Computed values

Q: What does PBEsol give for grain boundary self-diffusion along the (11-21)[1-100] symmetric tilt boundary in hcp Ru (remark: the same calculation in r2SCAN missed its lab check)?
A: The Q ∥ [1-100] (incl. any defect formation) is 3.29 eV, the Q ∥ [11-2-6] (incl. any defect formation) is 3.43 eV and the activation energy in the easiest direction minus the bulk value is -2.28 eV.

Q: What does HSE06-D3(BJ)//r2SCAN+rVV10 give for the etch step *Hf + *OH + HBr(g) → *Hf-Br + H2O(g) (HBr turning OH into H2O) on aminated (001) monoclinic HfO2 covered by 3.8 bridging NH2 and 3.8 bridging OH per square nanometre (1.06 nm² surface cell) (remark: not checked against measurements; other bonds change too; the surface is metastable, as it has a lower form)?
A: The ΔEr from isolated reactants to desorbed products is 0.49 eV, the energy change from the separated reactants to the products as adsorbed, desorption not included is -1.65 eV and the energy to desorb the gaseous product is 2.14 eV.